In the lab, SiC (hexagonal, P63mc) shows a Young's modulus of 400 GPa. In the lab, SiC (moissanite (hexagonal), P63mc) shows a density of 3.2 g/cm³. In the lab, SiC (phase not stated) shows a shear modulus of 168 GPa (298 K), a Poisson's ratio of 0.19 (ceramic, sintered) and a bulk modulus of 226 GPa (ceramic, ultrasonic pulse-echo).
Q: What does DFT-r2SCAN give for 19H-silicon carbide (#156)?
A: The shear modulus is 202 GPa, the Young's modulus is 469 GPa, the Poisson ratio is 0.16, the density is 3.22 g/cm³, the hydrostatic bulk modulus is 228 GPa and the universal anisotropy index is 0.13.

Q: What does DFT-r2SCAN give for Mg3Ga5 (#63)?
A: The shear modulus is 24.4 GPa, the Young's modulus is 63.9 GPa, the Poisson ratio is 0.31, the density is 4.60 g/cm³, the hydrostatic bulk modulus is 54.2 GPa and the universal anisotropy index is 0.38.

Q: What does DFT-r2SCAN give for Hf2MnAl3 (#194)?
A: The shear modulus is 101 GPa, the Young's modulus is 236 GPa, the Poisson ratio is 0.17, the density is 8.05 g/cm³, the hydrostatic bulk modulus is 121 GPa and the universal anisotropy index is 0.01.

Q: What does DFT-r2SCAN give for Ir2Cu3Zn3 (#47)?
A: The shear modulus is 54.1 GPa, the Young's modulus is 148 GPa, the Poisson ratio is 0.37, the density is 12.4 g/cm³, the hydrostatic bulk modulus is 189 GPa and the universal anisotropy index is 10.

Q: What does r2SCAN+rVV10 give for CaRh4Bi12 (Im-3)?
A: The shear modulus is 35.4 GPa, the Young's modulus is 92.7 GPa, the Poisson ratio is 0.31, the density is 10.7 g/cm³, the hydrostatic bulk modulus is 81.2 GPa and the universal anisotropy index is 0.61.

Q: What does DFT-r2SCAN give for Ba3Cu4As4 (#12)?
A: The shear modulus is 33.1 GPa, the Young's modulus is 79.3 GPa, the Poisson ratio is 0.20, the density is 6.14 g/cm³, the hydrostatic bulk modulus is 38.6 GPa and the universal anisotropy index is 0.91.

Q: What does DFT-r2SCAN give for La2Rh3Si (#166)?
A: The shear modulus is 38.6 GPa, the Young's modulus is 106 GPa, the Poisson ratio is 0.37, the density is 9.18 g/cm³, the hydrostatic bulk modulus is 132 GPa and the universal anisotropy index is 3.6.

Q: What does r2SCAN+U give for Fe2Al9Si4O24 (#12)?
A: The shear modulus is 117 GPa, the Young's modulus is 293 GPa, the Poisson ratio is 0.25, the density is 3.86 g/cm³, the hydrostatic bulk modulus is 197 GPa and the universal anisotropy index is 0.42.